DFT results

Ta-Mo compound TaMo10 in C2/m, neutral tantalum on the molybdenum site (site 3 of 5), 33-atom supercell, Ta-rich conditions by r2SCAN+D3(BJ)-ATM => formation energy -0.57 eV
palladium gallium oxide PdGaO2 in P63/mmc by SCAN+rVV10 (remark: doubtful: it includes the strain energy of another functional's geometry) => formation energy -1.50 eV/atom
Cu-In-Sn compound Cu2InSn in Pmmn, (100) facet, 8.1-Å-thick slab by LDA => work function 4.70 eV
Ca2PbI6 in P-31m by HSE06+D3 => lattice constant a 7.901 Å, lattice constant c 7.147 Å, density 4.508 g/cm³, mean distance to the nearest neighbour 3.156 Å, mean spacing of the layers 7.147 Å
Hf3SiC in Cmcm, (110) facet, 9.7-Å-thick slab by r2SCAN => mean distance to the nearest neighbour 2.303 Å, distance between the film's outermost nuclei 8.611 Å, shortest distance between two atoms 2.091 Å
lithium ytterbium tungsten oxide LiYbW2O8 in P2/c, nitrogen atom occupying an oxygen lattice site (site 1 of 4), substituted fraction x = 1/32 by PBEsol => lattice constant a 4.968 Å, lattice constant b 5.867 Å, lattice constant c 10.87 Å, mean distance from the doped site to its 4 nearest neighbours 2.153 Å, change in volume per atom 0.043 %
Pd-Au compound PdAu7 in Fm-3m, nickel atom occupying a palladium lattice site, substituted fraction x = 1/4 by HSEsol => density of states within about 0.4 eV of the Fermi level 0.230 states/eV per atom
rhodium nickel silicide RhNiSi2 in P4mm, copper atom occupying a nickel lattice site, substituted fraction x = 1/8 by HSE06 => density of states within about 0.4 eV of the Fermi level 0.221 states/eV per atom
La-Pt-Cu compound La3Pt2Cu4 in C2/m by PBEsol => formation energy -0.53 eV/atom
LaZnSi in P63/mmc by SevenNet-l3i5 (machine-learned potential) => volume 22.7 Å³/atom
SrAs2Se3S in P1 by PBEsol => mean electron effective mass 0.23 m_e
palladium nickel selenide Pd3NiSe4 in P42/m, chromium atom occupying a palladium lattice site (site 1 of 2), substituted fraction x = 1/12 by PBEsol (remark: doubtful: the average over energy may be far from the value at the Fermi level itself, and can even change the other way) => density of states within about 0.4 eV of the Fermi level 0.531 states/eV per atom, spin polarisation near the Fermi level 11.27 %